DFT results

Task: estimate the HSE06@PBE result for MgCdS2 [R3m].
Answer: calculated min. direct gap 2.764 eV

Q: What does GW (G₀W₀@PBE) give for NaCl?
A: The calculated min. direct gap is 8.038 eV.
In experiments on NaCl (Fm-3m), the band gap is 9.0 eV (approximate value).